DFT results

free-standing (110) slab of tetragonal (P42/nmc) HfO$_{2}$ with 6 cation layers, indexed on a 3.6 × 3.6 × 5.2 Å cell, with 2 × (O added as a peroxide) on each face per 26 Å² cell / r2SCAN+rVV10 (remark: not checked against measurements) / mean nearest-neighbor cation–anion distance in cation layer 1 from the surface (two-face average): 2.226 Å / mean nearest-neighbor cation–anion distance in cation layer 2 from the surface (two-face average): 2.137 Å / mean nearest-neighbor cation–anion distance in cation layer 3 from the surface (two-face average): 2.146 Å
unsupported (110) nanosheet comprising 8 cationic layers of m-ZrO$_{2}$ (P21/c), at -3% biaxial strain, bare / r2SCAN+rVV10 (remark: not checked against measurements) / mean nearest-neighbor cation–anion distance in cation layer 1 from the surface (two-face average): 2.058 Å / mean nearest-neighbor cation–anion distance in cation layer 2 from the surface (two-face average): 2.119 Å / mean nearest-neighbor cation–anion distance in cation layer 3 from the surface (two-face average): 2.120 Å / mean nearest-neighbor cation–anion distance in cation layer 4 from the surface (two-face average): 2.124 Å
a free-standing (010) film of 6 cation layers cut from monoclinic (P21/c) Hf0.5Zr0.5O2, Hf and Zr in alternate planes, with 2 HF taken up on each face per 27 Å² cell / r2SCAN+rVV10 (remark: not checked against measurements) / mean nearest-neighbor cation–anion distance in cation layer 1 from the surface (two-face average): 2.109 Å / mean nearest-neighbor cation–anion distance in cation layer 2 from the surface (two-face average): 2.136 Å / mean nearest-neighbor cation–anion distance in cation layer 3 from the surface (two-face average): 2.134 Å